First-principles data

Compound & System & Theory & Bond length Ge-S [Å] & Shortest bond length Ge-Ge [Å] & Longest bond length Ge-Ge [Å] \\
\hline
(SH + H)/Ge(100)-(2×1) (one pair per dimer, all SH on one side of the row) & surface Ge atom (bonded to S and 3 Ge; 2.1 Å below the surface's top heavy atom; one of 4 alike) & r2SCAN+rVV10 & 2.24 & 2.45 & 2.51 \\